DFT results

Q: What does DFT (PBEsol) give for Cu2CoPtAl4 (space group Cmmm) (+1% biaxial strain in the (100) plane)?
A: The unit-cell parameter a is 5.807 Å, the lattice parameter b is 11.90 Å, the c-axis length is 2.994 Å, the crystal density is 7.850 g/cc, the average nearest-neighbor distance is 2.528 Å and the shortest Pt–neighbor distance in the first coordination shell is 2.603 Å.

Q: What does MACE-MPA-0 (machine-learned potential) give for W<sub>2</sub>IrAg (space group Pmm2)?
A: The volume is 15.6 Å3/atom.

Q: What does MACE-MPA-0 (machine-learned potential) give for FeCoNi (space group Imm2) (-1% uniaxial strain along [100])?
A: The volume is 11.2 Å3/atom.

Q: What does SevenNet-l3i5 (machine-learned potential) give for AuInAl (space group F-43m)?
A: The E<sub>f</sub> is -0.27 eV per atom.